Computed values

monoclinic VPt₂Se₄Te₂ (C2/m) / HSE (remark: doubtful: it includes the strain energy of another functional's geometry) / formation energy: -0.52 eV per atom
rhombohedral MgCdPd₃Si (R3m) / GGA-PBEsol / density of states within about 0.2 eV of the Fermi level: 0.209 states/eV per atom / shear modulus (Hill average): 59.22 GPa / Young's modulus (Hill average): 155.9 GPa / elastic constant C11: 222.2 GPa / elastic constant C12: 95.89 GPa / elastic constant C13: 92.39 GPa